DFT results

| Compound | Space group | System | Method | Remark | Result | expt. |
|---|---|---|---|---|---|---|
| orthorhombic SrMnGe2O7 | Cmcm | - | r2SCAN | - | largest spin moment on one atom 2.520 μB | - |
| orthorhombic Ti3NbCo12 | Cmmm | -1.5% isotropic strain within the (010) plane | LDA | - | density of states within about 0.4 eV of the Fermi level 1.265 states/eV per atom | - |
| Ba4Ti3O10 | Cmce | - | B3LYP | - | theoretical smallest direct gap 3.772 eV | - |
| perovskite barium stannate | - | - | HSE06 | - | theoretical smallest direct gap 2.919 eV | smallest direct gap = 3.5 eV (single crystal, onset of direct absorption, approximate, ellipsometry) |
| cubic TaTiW2 | F-43m | - | PBEsol | - | lowest optical phonon at the zone centre (negative if imaginary) 146.7 cm⁻¹ | - |
| rhombohedral CrNbN2 | R-3m | - | PBEsol | - | lattice constant a 3.036 Å; lattice constant c 14.18 Å; density 7.609 g/cm³; mean distance to the nearest neighbour 2.085 Å | - |
| As4S3Se3 | - | freestanding sheet, biaxially strained in plane by +1% | HSE06@PBE | doubtful | ionization potential 5.69 eV | - |
| GaB2N3 | Imm2 | +1.6% biaxial strain in the (001) plane | HSE06@PBE | - | theoretical smallest direct gap 4.501 eV | - |